Calculated properties

Calculations on Pd4LaCaGe2 [#187] with PET-OMat-S (machine-learned potential) yield a stiffness matrix element C44 of 23.07 GPa, a Voigt-Reuss-Hill Poisson ratio ν_VRH of 0.333, a polycrystalline longitudinal elastic wave velocity vl of 3.735 km s⁻¹, a transverse sound velocity vt of the polycrystalline aggregate of 1.871 km s⁻¹ and a Debye temperature from elastic constants of 228.7 K.